First-principles data

rev-vdW-DF2 on r²SCAN+rVV10 geometries run on a-SiO2 with a low mass density, one Ar atom, at one cell's bottleneck, in a ring of 8 Si and 8 O atoms, centred 2.36 Å from the nearest atom of the undisturbed glass, closest contact Ar to O 2.73 Å (remark: not checked against measurements; the glass is a bond-switching model) finished: permeation barrier (highest point on the lowest-barrier path through the glass, relative to the free gas) = 0.74 eV, energy barrier for diffusion along the easiest path through the glass (highest point minus lowest-energy site) = 0.93 eV